First-principles data

Crystal; Space group; System; Theory; Remark; Substitution energy [eV]
Sb2Se3; P21/m; As substituting for Se (site 3 of 3), 1 in 24; hybrid DFT (HSE06); doubtful: it includes the strain energy of another functional's geometry; 1.01
AlGaInN₃; Cc, #9; Hg dopant on an In site (HgIn), 1 in every 6 substituted; hybrid DFT (HSE06); doubtful: it includes the strain energy of another functional's geometry; 3.86
TaRuCoPt; Pmmm; Rh substituting for Co, 1 in 8; DFT (r2SCAN); -; -0.77
BiCu₄Au₈; C2/m, #12; Cd dopant on an Au site (CdAu) (14-fold site), 1 in every 16 substituted; hybrid DFT (HSE06); -; -0.48
Zn₂RbBO₃Br₂; R32, #155; Cl dopant on a Br site (ClBr), 1 in every 8 substituted; r2SCAN+D4; -; -0.33
AlZn₇Ca₂; P4̄m2, #115; Ta dopant on a Ca site (TaCa), 1 in every 8 substituted; r2SCAN+SOC; doubtful: it includes the strain energy of another functional's geometry; 2.59
SnHgAg₂Se₂Te₂; C2, #5; Cu dopant on an Ag site (CuAg), 1 in every 8 substituted; r2SCAN+rVV10; doubtful: it includes the strain energy of another functional's geometry; -0.13
WP2; Cmc21; Al substituting for W, 1 in 12; TM; doubtful: it includes the strain energy of another functional's geometry; 2.04
Ni₅Co₆Ir; Cmmm, #65; Ru dopant on a Co site (RuCo) (next to 4 Co, 2 Ir and 6 Ni), 1 in every 18 substituted; PET-OMat-S (machine-learned potential); -; 0.47
Sr2Pd4Sn3As; P-4m2; Au substituting for Pd (site 3 of 3), 1 in 16; vdW-DF-cx; doubtful: it includes the strain energy of another functional's geometry; 0.45
Ir₂TiScLa; I4̄m2, #119; Lu dopant on a Sc site (LuSc), 1 in every 5 substituted; AM05; doubtful: it includes the strain energy of another functional's geometry; 0.42
AlCrLa₃S₇; P6₃, #173; Cl dopant on a S site (ClS) (site 1 of 3), 1 in every 14 substituted; DFT (PBEsol); -; 0.37
RuOsTiSi; F4̄3m, #216; B dopant on a Si site (BSi), 1 in every 8 substituted; DFT (LDA); doubtful: it includes the strain energy of another functional's geometry; 2.83
MgCaSb; I4/mmm, #139; Sc dopant on a Ca site (ScCa), 1 in every 18 substituted; r2SCAN+SOC; doubtful: it includes the strain energy of another functional's geometry; 0.59
zinc-blende ZnS; F-43m; B substituting for Zn, 1 in 27; PBEsol+D3(BJ); doubtful: it includes the strain energy of another functional's geometry; 3.11
BiAcK₂Se₄; P2/m, #10; Ba dopant on an Ac site (BaAc), 1 in every 4 substituted; DFT (r2SCAN); -; 2.42